Calculated properties

HfH2 [Pnma] by r²SCAN => ΔHf -0.36 eV atom⁻¹; vs experiment: HfH2 (I4/mmm): formation enthalpy -133 kJ/mol (298 K)
ZnK4Sb2 [R-3m] by r²SCAN+rVV10 => ΔHf -0.54 eV atom⁻¹
RbAlF4 [I4/mcm] by r²SCAN+rVV10 => ΔHf -3.69 eV atom⁻¹
LiAlCr2N4 [Pnnm] by r²SCAN => ΔHf -0.86 eV atom⁻¹